At the DFT-PBEsol level, YAg2Al (Fm-3m) shows a formation energy of -0.37 eV/atom.

According to HSE12, Ni₂NdGe₂ (I4/mmm, No. 139) has a density of states within about 0.2 eV of the Fermi level of 0.195 states/eV per atom, a spin polarisation near the Fermi level of 20.92 % and a largest spin moment on one atom of 3.071 μB.

According to hybrid DFT (HSE06), a (10-10)-oriented film of Al₃Ni₂CoZr₃ (ca. 12 Å thick, in the ordered crystal's own setting, outermost Ni sites occupied by Pt) has a density of states within about 0.2 eV of the Fermi level of 0.522 states/eV per atom.

At the DFT-PBEsol level, a (010)-oriented ZnCsAs surface (C2/m, No. 12) (8.3 Å thick film) shows an electron affinity of 1.80 eV.

According to r2SCAN+D3(BJ), S_Br in PtRb₂Br₂I₄ (I4/mmm, No. 139) (1 out of 8) (remark: doubtful: the cell's symmetry or starting geometry may have kept it from a lower structure) has a calculated widest gap near the Fermi level of 0.333 eV and a calculated gap between filled and empty levels of 0.000 eV.

According to DFT-PBEsol, neutral V_Mg (site 5 of 5) in MnMg₁₅ (P-6m2, No. 187) (48-atom supercell, Mg-rich conditions) has a formation energy of 0.98 eV.

At the DFT-PBEsol level, Cu₂CaGeSe₄ (I-42m, No. 121) shows an electron effective mass of 0.12 m_e.

According to DFT (LDA), V₂CuF₁₂ (P-1, No. 2) has a largest spin moment on one atom of 0.660 μB.

At the HISS level, Nb substituting for Ta in Zr3TaS8 (R-3m) (1 in 4) shows a density of states within about 0.4 eV of the Fermi level of 0.272 states/eV per atom.

At the PET-MAD-S 1.6 (machine-learned potential) level, IrRhAl6 (C2/m) shows a bulk modulus of 136 GPa.

According to DFT-PBEsol, Fe2CoPtNi2 (P4mm) has an elastic constant C13 of 180.7 GPa, an elastic constant C33 of 290.5 GPa, an elastic constant C44 of 113.6 GPa, a largest spin moment on one atom of 2.696 μB, a Poisson's ratio (Hill average) of 0.322 and a longitudinal speed of sound in a polycrystal of 5.500 km/s.

According to DFT (r2SCAN), Ge substituting for Sn (6-fold site) in CaSn2O4 (Imma) (1 in 8) has a calculated widest gap near the Fermi level of 1.744 eV and a calculated gap between filled and empty levels of 1.744 eV.